With HSE06 + one-dimensional multiphonon theory, we obtain for vanadium replacing silicon in β-silicon carbide (μ_tot(q = +1) = 0 μB, μ_tot(q = 0) = 1 μB) (remark: other routes probably dominate; such values missed their lab check badly, and real capture can be far faster) a hole trapping cross-section at 150 K, direct multiphonon mechanism, trap charge 0 before capture of 2.4e-23 cm², a hole trapping cross-section at 450 K, direct multiphonon mechanism, trap charge 0 before capture of 2.6e-23 cm², a C_p (300 K, direct multiphonon capture, defect charge q = 0 before capture) of 1.8e-16 cm³/s and an E_a of the hole-capture cross-section σ_p(T) around 300 K (initial charge state q = 0) of 0.00 eV.